DFT results

1. α-Al2O3, defect pair of hydrogen in an interstitial position and zirconium substituting for aluminum, charge +1, spin 1/2, about C1 symmetry, nucleus: O with 3 Al at 1.85 to 1.98 Å, 1 Zr at 2.01 Å and 1 H at 2.07 Å, 2.07 Å from the atom with the most spin, mean of 2 alike: r2SCAN on HSE06 geometries (remark: this charge is never the stable one) eQV_zz/h at the ¹⁷O nucleus 2.40 MHz, N↑ − N↓ in the atom's Voronoi cell 0.037 electrons
2. wurtzite GaN (P63mc), Be on Ga's site next to F on N's site, in its lowest form at each charge: HSE06 (remark: a charge isn't stable at this strain; not checked against measurements) formation energy at +2% (001) biaxial strain relative to the unstrained crystal, charge state -1, Fermi level at the valence band maximum -78 meV
3. HfO2 on SiO2 (both amorphous), O atom (bonded to 3 Hf at 2.01 to 2.07 Å; 2.1 Å from the defect's centre; 3.0 Å into the amorphous HfO2 from the interface) at interstitial H (charge -1; 2.9 Å into the amorphous HfO2 from the interface) in a stack: r2SCAN ΔSCF on HSE06 geometries (remark: atoms' shifts narrowly missed their lab check; one small model of the interface; includes a wider rearrangement of the stack) O 1s CLS vs. mean BE inside defect-free a-HfO2 -0.55 eV
4. 4H-SiC (P63mc), defect pair of a vacancy on the carbon sublattice and sulfur substituting for carbon, 4H polytype, charge 0, C1 symmetry, atom: the defect's S, with 4 Si as neighbours: RPBE at r2SCAN's lattice (remark: the structure may be metastable in r2SCAN) highest local vibrational mode (LVM) frequency with only this atom allowed to move 412 cm⁻¹
5. the reaction CH3CH(CH3)OH* → CH3C(CH3)OH* + H* on Ru(0001) precovered with 1.3 dmpd per nm², 1.59 nm² cell, dmpd: 2,4-dimethylpentadienyl: RPBE//rev-vdW-DF2 (remark: the reactant is unbound in this method, so this means little) forward barrier E_a,fwd, referenced to the adsorbed reactant 1.19 eV
6. OH-terminated amorphous SiO2 (4.1 OH nm⁻²), band of the antisymmetric Hf-Cl stretch of Cl bonded to Hf (one mode per cell) at the reacting site after the step O-H* + HfCl4 → O-HfCl3* + HCl, supercell cross-section 1.5 nm²: rev-vdW-DF2 (remark: not checked against measurements; one small patch, and a learned potential made the glass; the product may have lower forms; less sure, as it couples to atoms that were held) IR intensity per cell with the field normal to the surface 2.1 km/mol
7. defect complex of N_O and H near the interface of amorphous HfO2 on amorphous In2O3, at a depth of 0.6 Å in amorphous In2O3 from interface 1: HSE06 (remark: one site in one model; the passivant doesn't stay bonded at the defect; its depth differs with its charge) net spin magnetic moment in charge state +4 2 Bohr magnetons, maximum on-site spin moment from Hirshfeld partitioning, on N, charge state +4 1.14 Bohr magnetons
8. aqueous scission of the Ge-Ge bond in GeH-Ge by OH⁻ at the corner of a 10-atom germanium cage terminated with H, a cluster model of Ge (111), direct reaction in 1 M etchant without forming an adduct, 3 extra explicit solvent waters: ωB97M-V/SMD//B3LYP-D4 (remark: this method missed its lab check; ωB97M-V's barriers for Ge and SiGe are far above those from measured etch rates) Gibbs free energy barrier at 25 °C (largest rise from the reactants or any preceding minimum) 126.4 kJ mol⁻¹, log10 of the reaction rate per bond in 1/s from the Eyring equation at 25 °C with 1 M etchant -9.3, log10 k_Eyring (second order, per bond, k in L mol⁻¹ s⁻¹, dilute limit, 25 °C) -9.3